| Compound | Space group | Case | Method | Remark | Result |
|---|---|---|---|---|---|
| Al2SbAs | P-4m2 | Zn_Al, ordered phase of the alloy, optimal growth conditions for incorporation, chemical potentials of 0 eV (Zn) and -0.37 eV (Al) relative to their elemental references | r²SCAN+rVV10 with HSE06 band edges | not checked against measurements | charge-state -1 formation energy (EF at the VB maximum) 1.00 eV; ΔHf (EF = E_VBM + Eg/2) 0.34 eV |
| zinc-blende ZnS | - | Pt_Zn, under the most favourable growth conditions for the dopant, Δμ_Pt = -0.2 eV and Δμ_Zn = -1.07 eV relative to the elemental phases | r²SCAN with HSE06 band edges | the defect may not keep this charge in a larger cell; an unsure finite-size correction; not checked against measurements | charge-state +3 formation energy (EF at the VB maximum) 2.13 eV |